Computed values

When Au4TiMg(110) surface in P4/mmm, No. 123 (7.2 Å thick film) is calculated with HSE12s (remark: doubtful: it includes the strain energy of another functional's geometry), the surface energy σ is 1.10 J m⁻².

We ran N12 on the (110) surface of W3GeSi5 in I4mm (4.6 Å film) (remark: doubtful: it includes the strain energy of another functional's geometry) and found that its surface energy σ is 2.53 J m⁻².

We ran r²SCAN+rVV10 on Pb2O3(001) surface in P21/c, No. 14 (7.2 Å thick film) and found that its surface energy σ is 0.96 J m⁻².

We ran HSE06 hybrid DFT on the (110) surface of Lu2Zr2O7 in C2/m (16.3 Å film) and found that its surface energy σ is 1.22 J m⁻².

When NbAlO4(010) surface in C2/c, No. 15 (10.1 Å thick film) is calculated with DFT (PBEsol), the surface energy σ is 1.73 J m⁻².

When Ta2CN(11-20) surface in P-6m2, No. 187 (5.9 Å thick film) is calculated with r2SCAN meta-GGA, the surface energy σ is 2.99 J m⁻².

We ran HSE06 hybrid DFT on GaFe4Ti5(101) surface in P4/mmm, No. 123 (11.5 Å thick film) (remark: doubtful: it includes the strain energy of another functional's geometry) and found that its surface energy σ is 2.79 J m⁻².

When Al5Pd2Ba(010) surface in Immm, No. 71 (11.0 Å thick film) is calculated with DFT (PBEsol), the surface energy σ is 1.28 J m⁻².

We ran r2SCAN meta-GGA on In2Hg2Sr(100) surface in I4/mmm, No. 139 (6.9 Å thick film) and found that its surface energy σ is 0.67 J m⁻².

We ran HSE06 hybrid DFT on InPd2Zr3(110) surface in P4/mmm, No. 123 (8.9 Å thick film) (remark: doubtful: it includes the strain energy of another functional's geometry) and found that its surface energy σ is 1.37 J m⁻².

When ordered Cs0.4Li0.6Br(010) surface in C2/m, No. 12 (4.3 Å thick film) is calculated with MACE-MPA-0 (machine-learned potential), the surface energy σ is 0.13 J m⁻².

We ran PET-OMat-S (machine-learned potential) on Li4OBr2(100) surface in I4/mmm, No. 139 (3.9 Å thick film) and found that its surface energy σ is 0.29 J m⁻².

We ran MACE-MPA-0 (machine-learned potential) on MoTaAs2(10-10) surface in P-3m1, No. 164 (8.6 Å thick film) and found that its surface energy σ is 1.31 J m⁻².

We ran DFT (PBEsol) on Mn5Si(10-10) surface in P-62m, No. 189 (14.7 Å thick film) (remark: doubtful) and found that its surface energy σ is 3.06 J m⁻².

When U2N2Te(101) surface in I4/mmm, No. 139 (7.3 Å thick film) is calculated with HSE06 hybrid DFT (remark: doubtful: it includes the strain energy of another functional's geometry), the surface energy σ is 0.92 J m⁻².

We ran r²SCAN+SOC on the (110) surface of Sc4Te4Se in C2/m (3.8 Å film) (remark: doubtful: it includes the strain energy of another functional's geometry) and found that its surface energy σ is 0.62 J m⁻².

When the (010) surface of RbK4F5 in C2/m (7.6 Å film) is calculated with HSE06 hybrid DFT, the surface energy σ is 0.39 J m⁻².

We ran SevenNet-0 (machine-learned potential) on InHf2C(11-20) surface in R3m, No. 160 (6.6 Å thick film) and found that its surface energy σ is 1.76 J m⁻².

We ran r²SCAN+SOC on ordered Mg0.75Zn0.25Au(110) surface in P4/mmm, No. 123 (9.2 Å thick film) (remark: doubtful: it includes the strain energy of another functional's geometry) and found that its surface energy σ is 0.90 J m⁻².

We ran DFT (PBEsol) on CuCo2Zr3(110) surface in P4/mmm, No. 123 (9.0 Å thick film) and found that its surface energy σ is 1.70 J m⁻².

When HgCu2GeSTe3(010) surface in Cm, No. 8 (8.5 Å thick film) is calculated with SCAN+rVV10 (remark: doubtful: it includes the strain energy of another functional's geometry), the surface energy σ is 0.48 J m⁻².

We ran HSE06 hybrid DFT on Ni2HfSi2(100) surface in P4/nmm, No. 129 (5.5 Å thick film) (remark: doubtful: it includes the strain energy of another functional's geometry) and found that its surface energy σ is 2.23 J m⁻².

We ran HSEsol on rutile-type RuO2(110) surface (6.3 Å thick film) (remark: doubtful: it includes the strain energy of another functional's geometry) and found that its surface energy σ is 1.73 J m⁻².

We ran DFT (PBEsol) on MoZr3C2N2(010) surface in Cm, No. 8 (6.4 Å thick film) and found that its surface energy σ is 2.84 J m⁻².

When the (100) surface of HgGeSe in Pmn21 (9.7 Å film) is calculated with DFT (PBEsol), the surface energy σ is 0.26 J m⁻².

We ran r²SCAN+SOC on the (100) surface of Hf2Ti2BiSb in I4mm (7.9 Å film) (remark: doubtful: it includes the strain energy of another functional's geometry) and found that its surface energy σ is 1.57 J m⁻².

We ran HSE06 hybrid DFT on AuTi4C2Sb(11-20) surface in P-6m2, No. 187 (4.7 Å thick film) (remark: doubtful: it includes the strain energy of another functional's geometry) and found that its surface energy σ is 1.97 J m⁻².

We ran PET-OMAD-S (machine-learned potential) on the (010) surface of Sn2STe in Pmc21 (4.6 Å film) (remark: doubtful: the cells may differ in a second way, such as a distortion that only some of them made, so their differences needn't come from the stated change) and found that its surface energy σ is 0.20 J m⁻².

We ran MS-B86bl on Zn3Zr(0001) surface in P63/mmc, No. 194 (8.6 Å thick film) (remark: doubtful: it includes the strain energy of another functional's geometry) and found that its surface energy σ is 1.46 J m⁻².

We ran HISS on AlGa2Ca(001) surface in Pnma, No. 62 (11.2 Å thick film) (remark: doubtful: it includes the strain energy of another functional's geometry) and found that its surface energy σ is 0.95 J m⁻².

When the (100) surface of YPdAs2 in P4/nmm (12.0 Å film) is calculated with BLYP (remark: doubtful: it includes the strain energy of another functional's geometry), the surface energy σ is 0.68 J m⁻².

When Zn2Ni6Ge(10-10) surface in P-62m, No. 189 (17.6 Å thick film) is calculated with HSE06 hybrid DFT (remark: doubtful: it includes the strain energy of another functional's geometry), the surface energy σ is 1.79 J m⁻².